First-principles data

Formula	Symmetry	Theory	Result
Li4FeSi2O7	No. 9	r2SCAN+U	average Bader charge of Li 0.90 e; average Bader charge of Fe 1.41 e; average Bader charge of Si 3.30 e; average Bader charge of O -1.66 e
Mn2Fe(PO4)3	No. 15	r2SCAN+U	average Bader charge of Mn 1.97 e; average Bader charge of Fe 2.03 e; average Bader charge of P 3.90 e; average Bader charge of O -1.47 e
Pb4Eu3BiO14	No. 166	r²SCAN	average Bader charge of Pb 2.14 e; average Bader charge of Eu 2.12 e; average Bader charge of Bi 2.00 e; average Bader charge of O -1.21 e
Ca2RuSbO6	No. 14	r²SCAN	average Bader charge of Ca 1.60 e; average Bader charge of Ru 1.56 e; average Bader charge of Sb 2.98 e; average Bader charge of O -1.29 e
YNi12	No. 139	r²SCAN	average Bader charge of Y 1.77 e; average Bader charge of Ni -0.15 e
Ba3Zn4Sn4	No. 71	r²SCAN	average Bader charge of Ba 1.25 e; average Bader charge of Zn -0.16 e; average Bader charge of Sn -0.78 e
CrON	C2/m	r²SCAN	average Bader charge of Cr 1.87 e; average Bader charge of O -1.11 e; average Bader charge of N -0.76 e
Ba4LaMn3O12	No. 166	r2SCAN+U	average Bader charge of Ba 1.61 e; average Bader charge of La 2.11 e; average Bader charge of Mn 1.97 e; average Bader charge of O -1.21 e
NiPTe	Pmn21	r²SCAN	average Bader charge of Ni 0.17 e; average Bader charge of P -0.26 e; average Bader charge of Te 0.09 e
ZnMoF5	No. 15	r2SCAN+U	average Bader charge of Zn 1.55 e; average Bader charge of Mo 2.21 e; average Bader charge of F -0.75 e
Li2ScAsSe4	No. 10	r²SCAN	average Bader charge of Li 0.90 e; average Bader charge of Sc 1.80 e; average Bader charge of As 0.73 e; average Bader charge of Se -1.08 e
Ce(NH3)6(BH4)3	No. 18	r2SCAN+rVV10	average Bader charge of N -1.18 e; average Bader charge of H -0.01 e; average Bader charge of Ce 2.14 e; average Bader charge of B 1.77 e
ScMgB	P-3m1	r²SCAN	average Bader charge of Sc 1.31 e; average Bader charge of Mg -0.29 e; average Bader charge of B -1.01 e
PdAuZn4	No. 12	r²SCAN	average Bader charge of Pd -0.58 e; average Bader charge of Au -0.79 e; average Bader charge of Zn 0.34 e
PdPt15Cu4	No. 123	r²SCAN	average Bader charge of Pd 0.18 e; average Bader charge of Pt -0.15 e; average Bader charge of Cu 0.51 e
La5Cu2Ge	No. 140	r²SCAN	average Bader charge of La 0.93 e; average Bader charge of Cu -1.37 e; average Bader charge of Ge -1.93 e